{"formula": "amorphous In-Ga-Zn oxide (In:Ga:Zn = 5:1:3)", "case": "O atom (bonded to 2 In and 2 Zn; 3.22 Å from the defect) at an O vacancy holding one H (charge -1; as H on metal; the missing O was bonded to 1 Ga and 2 Zn; nearest metals In at 1.6 Å, In at 1.8 Å, Zn at 1.9 Å, Zn at 3.5 Å and In at 3.6 Å)", "xc": "HSE06 on r²SCAN geometries", "remark": "such values missed their lab check; a learned potential made the glass; it may ionize in a larger cell; metals trap two of the electrons, and in HSE06 such forms are almost never as stable as charge +1", "quadrupole coupling C_Q of ¹⁷O [MHz]": 3.31}